Calculated properties

According to DFT-PBE, chromium selenide bromide (F-43m, No. 216) has a net magnetization of 0.0 μ_B/atom. At the DFT-r2SCAN level, V2Ni3Si (R-3m) (remark: the magnetic order is undecided) shows a net magnetization of 0.2 μ_B/atom. According to DFT-PBE, LiCeMg (P63/mmc) has a net magnetization of 0.0 μ_B/atom. At the DFT-r2SCAN level, Ti4MoSi2B (Fmmm, No. 69) shows a net magnetization of 0.1 μ_B/atom. According to DFT-r2SCAN, Yb2LuNbO6 (R3) has a net magnetization of 0.0 μ_B/atom. At the DFT-r2SCAN level, Li5SmPb2 (I41/amd) (remark: 4f moments left out) shows a net magnetization of 0.0 μ_B/atom. According to DFT-r2SCAN, K4AsI (I41/amd, No. 141) has a net magnetization of 0.0 μ_B/atom. According to DFT-r2SCAN, beryllium azide (I-42d, No. 122) has a net magnetization of 0.0 μ_B/atom. According to rev-vdW-DF2, Na2ZrS3 (P21/m, No. 11) has a net magnetization of 0.0 μ_B/atom. At the DFT-r2SCAN level, KTlTi2S4 (R-3m, No. 166) (remark: the magnetic order is undecided) shows a net magnetization of 0.0 μ_B/atom. At the r2SCAN+rVV10 level, CsLiHg2S3 (Pmm2, No. 25) shows a net magnetization of 0.0 μ_B/atom. According to r2SCANh, aluminum oxyfluoride (Pmn21, No. 31) has a net magnetization of 0.0 μ_B/atom.